Computed values

Calculations on FeSeS (Pmn21) with r²SCAN yield an electron effective mass along c of 1.4 m_e, an electron effective mass along [010] of 1.7 m_e and an electron effective mass along [100] of 2.4 m_e. With r2SCAN+U, we obtain for V2O3 (vanadium trioxide) (P1) an electron effective mass along a direction 12° from [10−1] of 14 m_e and an electron effective mass at 12° from the b axis of 26 m_e. Calculations on K4PtAs2 (R-3m) with r2SCAN+rVV10 yield an effective mass of electrons in the (001) plane of 1.3 m_e and an electron effective mass along c of 2.5 m_e. Calculations on Co3MnO8 (R-3m) with r2SCAN+U+rVV10 yield an effective mass of electrons in the (001) plane of 5.1 m_e. Calculations on C20H10Br2N2 (C2/c) with r2SCAN+rVV10 yield a conduction-band effective mass at 7° from the normal to the (001) plane of 2.0 m_e and an electron effective mass at 7° from the a axis of 2.5 m_e. With r2SCAN+rVV10, we obtain for C6H7NO5 (P-1) an electron effective mass at 16° from the a axis of 5.7 m_e and an electron effective mass along a direction 15° from [101] of 11 m_e. Calculations on SrSnGe2S6 (C2/c) with r2SCAN+rVV10 yield an electron effective mass along a direction 23° from [10−1] of 0.47 m_e, an electron effective mass along [010] of 1.3 m_e and an electron effective mass along a direction 12° from [101] of 2.1 m_e. Calculations on Cs2RbGa9 (I-4m2) with r²SCAN yield an effective mass of electrons in the (001) plane of 0.14 m_e and an electron effective mass along c of 0.45 m_e.